Computed values

Bi3O5 (space group P-1) was studied in DFT (r2SCAN), where its single-crystal elastic constant C24 equals 5.4 GPa, its single-crystal elastic constant C25 equals 9.8 GPa, its single-crystal elastic constant C26 equals 9.6 GPa, its single-crystal elastic constant C34 equals -8.2 GPa, its single-crystal elastic constant C35 equals 17.8 GPa and its single-crystal elastic constant C36 equals 1.5 GPa.
LaCuAsO (space group No. 129) was studied in DFT (r2SCAN), where its single-crystal elastic constant C11 equals 175 GPa, its single-crystal elastic constant C12 equals 51.4 GPa, its single-crystal elastic constant C13 equals 62.0 GPa, its single-crystal elastic constant C33 equals 89.4 GPa, its single-crystal elastic constant C44 equals 41.4 GPa and its single-crystal elastic constant C66 equals 49.7 GPa.